DFT results

Pb6S5Se (100) [C2/m, monoclinic], 12.8 Å film by PBE => mean NN distance 2.777 angstrom, film thickness t from the outermost nuclear positions 10.92 angstrom, closest atom–atom distance 2.742 angstrom
PdNi (001) [C2/m, monoclinic], 17.3 Å film by PBEsol => mean NN distance 2.502 angstrom, film thickness t from the outermost nuclear positions 15.80 angstrom, closest atom–atom distance 2.450 angstrom